- SrCu2Si2 (space group I4/mmm): LAK (remark: not checked against measurements) (ρ₀λ)_a, constant mean free path 13.9 ×10⁻¹⁶ Ω m², product of bulk resistivity and electron mean free path for current along c, with constant mean free path 10.5 ×10⁻¹⁶ Ω m², ρλ averaged over directions at constant λ 12.6 ×10⁻¹⁶ Ω m²
- cyclo[CH2CH2CH2CH2CHCH] adsorbate on the Si-terminated (110) surface of Mo3Si: rev-vdW-DF2 longest C-C bond length in the adsorbate 1.53 Å